MnRe2O8 (space group C2/m, No. 12) by r²SCAN+U+rVV10 → electron mass (along b) 1.4 m_e, electron mass (at 15° from [10−1]) 2.7 m_e, electron mass (at 18° from [101]) 32 m_e
Ca5As4P4 (space group C2/m) by r²SCAN → electron mass (along b) 0.36 m_e, electron mass (at 8° from the normal to the bc plane) 0.37 m_e, electron mass (at 8° from c) 2.7 m_e